First-principles data

compound	space group	system	theory	result	lab value
LiBeSb	F-43m	-	DFT-r2SCAN	density 4.50 g/cm³; energy above competing phases -8 meV/atom; cohesive energy 2.98 eV/atom	-
PrH2	Fm-3m	no spin	DFT-r2SCAN	density 5.53 g/cm³; states at Fermi level 0.259 per eV per atom	PrH2 (Fm-3m): density 5.65 g/cm³
Hf3WC4	R-3m	-	DFT-r2SCAN	density 13.43 g/cm³; energy above competing phases 67 meV/atom; cohesive energy 7.98 eV/atom; states at Fermi level 0.21 per eV per atom	-
Sr₇Ru₂O₁₂	Pbam	-	DFT-PBEsol	density 5.45 g/cm³; energy above competing phases 34 meV/atom	-
TaNi₁₃Pd₂Al₄	P4/mmm	-	DFT-r2SCAN	density 9.01 g/cm³; energy above competing phases 31 meV/atom; cohesive energy 4.98 eV/atom; states at Fermi level 0.55 per eV per atom	-
LaCoGa	C2/m	-	DFT-r2SCAN	density 7.41 g/cm³; energy above competing phases 57 meV/atom; cohesive energy 4.24 eV/atom; states at Fermi level 0.59 per eV per atom	-
ZnIn₄As₄Te	I4̄	-	DFT-r2SCAN	density 5.55 g/cm³; energy above competing phases 29 meV/atom; cohesive energy 2.88 eV/atom	-
NbCoSi	P-62m	-	DFT-r2SCAN	density 7.46 g/cm³; energy above competing phases 101 meV/atom; cohesive energy 5.86 eV/atom; states at Fermi level 0.40 per eV per atom	-
Ra₇Ba₂₅O₃₂	R3̄m	-	DFT-r2SCAN	density 6.58 g/cm³; energy above competing phases 4 meV/atom; cohesive energy 5.08 eV/atom	-
MgGa2O4	P-3m1	-	r²SCAN+rVV10	density 4.94 g/cm³; cohesive energy 5.08 eV/atom	MgGa2O4 (spinel, Fd-3m): density 5.317 g/cm³ (single crystal, X-ray density)
NiPt2	R-3m	-	DFT-r2SCAN	density 17.54 g/cm³; energy above competing phases 11 meV/atom; cohesive energy 5.46 eV/atom; states at Fermi level 0.49 per eV per atom	-
Y2(CN2)3	C2/m	-	DFT-r2SCAN	density 2.74 g/cm³; energy above competing phases 14 meV/atom; cohesive energy 6.36 eV/atom	-
Cs₂Bi₆O₃S₆Cl₂	C2/m	-	DFT-r2SCAN	density 6.28 g/cm³; energy above competing phases 35 meV/atom; cohesive energy 3.34 eV/atom	-
PrOsSi	I41md	-	DFT-r2SCAN	density 9.34 g/cm³; energy above competing phases 189 meV/atom; states at Fermi level 1.01 per eV per atom	-
ScHgB	R-3m	-	DFT-r2SCAN	density 8.85 g/cm³; energy above competing phases 68 meV/atom; cohesive energy 4.12 eV/atom; states at Fermi level 0.72 per eV per atom	-
Sr₄Au₇	R3̄m	-	r²SCAN+rVV10	density 9.99 g/cm³; energy above competing phases 35 meV/atom; cohesive energy 3.86 eV/atom; states at Fermi level 0.41 per eV per atom	-
BeAl₂SnN₄	I4̄2m	-	DFT-r2SCAN	density 4.60 g/cm³; energy above competing phases 60 meV/atom; cohesive energy 5.18 eV/atom	-
GdSeI	Pmmn	-	r²SCAN+rVV10	density 5.59 g/cm³; energy above competing phases 7 meV/atom; cohesive energy 4.72 eV/atom	-
Cu23O12	P222	-	DFT-r2SCAN	density 6.27 g/cm³; energy above competing phases 49 meV/atom; cohesive energy 4.01 eV/atom; states at Fermi level 0.20 per eV per atom	-
Mn₂Pd₅I	P4̄m2	-	DFT-r2SCAN	density 8.70 g/cm³; energy above competing phases 72 meV/atom; cohesive energy 3.89 eV/atom; states at Fermi level 0.62 per eV per atom	-
CsNb₂AsSe₂	P6̄m2	-	r²SCAN+rVV10	density 6.86 g/cm³; energy above competing phases 109 meV/atom; cohesive energy 4.80 eV/atom; states at Fermi level 0.19 per eV per atom	-
Zr₂Ge₃	Cmcm	no spin	DFT-r2SCAN	density 7.10 g/cm³; cohesive energy 5.19 eV/atom; states at Fermi level 0.372 per eV per atom	-
Li3Mg2Cr3Si4O16	C2/m	-	r²SCAN+U	density 3.86 g/cm³; energy above competing phases 105 meV/atom	-
CaRh(OH)Te₂	P3m1	-	r²SCAN+rVV10	density 5.93 g/cm³; cohesive energy 4.37 eV/atom	-